DFT results

r2SCAN meta-GGA run on Ti-Al compound TiAl2 in I4/mmm, neutral Ti antisite on the Al site, 27-atom cell, Ti-rich growth conditions finished: formation energy E_f = -0.90 eV
r2SCAN meta-GGA run on Sc-Ru-Co-Ga compound Sc3RuCo2Ga3 in P31m, neutral Ga antisite on the Co site, periodic cell with 27 atoms finished: mean radial displacement of the defect's first coordination shell (positive outward) = 0.097 angstrom, maximum atomic displacement in the host lattice = 0.146 angstrom